Within r²SCAN, tetragonal HgMg<sub>4</sub>SeTe<sub>4</sub> (space group I-4) is found to have a stiffness matrix element C33 of 51.80 GPa, a stiffness matrix element C44 of 20.73 GPa, an isotropic Poisson ratio (VRH) of 0.339, an aggregate compressional wave velocity V<sub>P</sub> of 3.626 km s⁻¹, a v<sub>t</sub> (polycrystal) of 1.790 km s⁻¹ and a Debye characteristic temperature from elastic data of 187.7 K.
Mg4Pd5Bi (space group P4/mmm) was studied in GGA-PBEsol, where its stiffness matrix element C33 equals 150.8 GPa, its stiffness matrix element C44 equals 49.23 GPa and its isotropic Poisson ratio (VRH) equals 0.376.